DFT (r2SCAN) gives AuCa on amorphous HfSiO4 (remark: a learned potential made the glass) a work function of the parted electrode of 2.71 eV and a unrelaxed work of separation of 1.91 J/m².

DFT (r2SCAN) gives IrPt on a-HfO2 (remark: a learned potential made the glass) a work function of the parted electrode of 5.28 eV and a unrelaxed work of separation of 1.60 J/m².

DFT (r2SCAN) predicts that Ni3Al on a-HfO2 (remark: a learned potential made the glass) has a work function of the parted electrode of 4.33 eV and a unrelaxed work of separation of 2.05 J/m².

DFT (r2SCAN) predicts that AlSi3 on a-Al2O3 (remark: a learned potential made the glass) has a work function of the parted electrode of 4.45 eV and a unrelaxed work of separation of 2.02 J/m².

DFT (r2SCAN) predicts that Ir3Sr on amorphous Al2O3 (remark: a learned potential made the glass) has a work function of the parted electrode of 2.49 eV and a unrelaxed work of separation of 1.87 J/m².

DFT (r2SCAN) predicts that NbTa on a-HfSiO4 (remark: a learned potential made the glass) has a work function of the parted electrode of 3.71 eV and a unrelaxed work of separation of 2.15 J/m².

DFT (r2SCAN) gives CdPt on a-Al2O3 (remark: a learned potential made the glass) a work function of the parted electrode of 4.04 eV and a unrelaxed work of separation of 1.10 J/m².

DFT (r2SCAN) gives Al3Tl on amorphous HfO2 (remark: a learned potential made the glass) a work function of the parted electrode of 4.12 eV and a unrelaxed work of separation of 1.94 J/m².